With LDA, we obtain for a (010) slab of Ag₃O₄ (P2₁/c, monoclinic) (film thickness 9.2 Å) a work function of 6.49 eV.

With HSE06, we obtain for a (101̄0) slab of Co₂AuCuSn₄ (P3̄m1, trigonal) (film thickness 7.0 Å) (remark: doubtful) a work function of 4.45 eV.

Calculations on a (110) slab of Ta₂Co₂AlSb (I4̄2d, tetragonal) (film thickness 8.2 Å) with PBEsol yield a work function of 4.37 eV.

Calculations on a (100) slab of YTiIr₂Al (I4̄m2, tetragonal) (film thickness 6.0 Å) with HSE06 yield a work function of 3.79 eV.

Calculations on a thin film exposing the (112̄0) face of Mg₂InN (ca. 8 Å thick, in the ordered crystal's own setting) with PBEsol yield a work function of 3.87 eV.

With HSE06, we obtain for the (001) surface of TaNb2O6 (P42/mnm) (8.7 Å film) a work function of 3.06 eV.

Calculations on a (010) slab of CuInGa₃ (P2₁/m, monoclinic) (film thickness 7.8 Å) with LDA yield a work function of 4.44 eV.

With r²SCAN, we obtain for a (001) slab of Li₂Ta₃N₅ (C2/m, monoclinic) (film thickness 9.6 Å) a work function of 3.04 eV.

With BEEF-vdW, we obtain for a thin film exposing the (311) face of NiSi₂ (~15 Å thick, outermost Si replaced by Ge) a work function of 4.85 eV.

With TM, we obtain for the (10-10) surface of Ba2Pt4InSn (P-3m1) (8.0 Å film) a work function of 3.48 eV.

Calculations on a (100) slab of Nb₂Al₃ (C2/m, monoclinic) (film thickness 6.9 Å) with PBEsol (remark: doubtful) yield a work function of 4.07 eV.

With HSE06, we obtain for a (101̄0) slab of Hf₆ZrTi₂ (P6/mmm, hexagonal) (film thickness 4.2 Å) a work function of 3.46 eV.

Calculations on a (100) slab of TaNb₂Ru₅ (Pbam, orthorhombic) (film thickness 10.8 Å) with PBEsol yield a work function of 4.25 eV.

With PBEsol, we obtain for a neutral In-on-Nb antisite (In_Nb) in a sheet of InNbO₃ (calculated in a cell of 30 atoms) (remark: doubtful) a work function of 5.10 eV.

Calculations on the (110) surface of Co3CuAl4 (P4/mmm) (6.0 Å film) with r2SCAN+rVV10 yield a work function of 4.88 eV.

With r²SCAN, we obtain for the (001) surface of ZrNbO4 (C2/m) (19.2 Å film) (remark: doubtful: a missing or small moment may come from starting with too little spin, or none) a work function of 2.41 eV.